According to r2SCAN with half a core hole, an O atom (neighbours Zn at 1.97 Å (which has 4 O), Zn at 2.13 Å (5 O), In at 2.18 Å (6 O), In at 2.21 Å (5 O)) in amorphous InGaZnO4 cooled from the melt at 3 K/ps (defect-free, melt-quenched sample 8, broadened by 1 eV, energy scale aligned to the experimental peak of ZnO) (remark: such values missed their lab check; a learned potential made the glass) has an O K-edge absorption onset at a cross section of 0.25 Mb of 531.76 eV, a centroid energy of the O K-edge absorption spectrum between 528 and 548 eV of 538.48 eV, an O K-edge NEXAFS peak position (1st of 3) of 533.4 eV, an energy of the 2nd of 3 maxima in the oxygen K-edge X-ray absorption spectrum of 539.5 eV and an oxygen K-edge NEXAFS peak position (3rd peak out of 3) of 544.7 eV.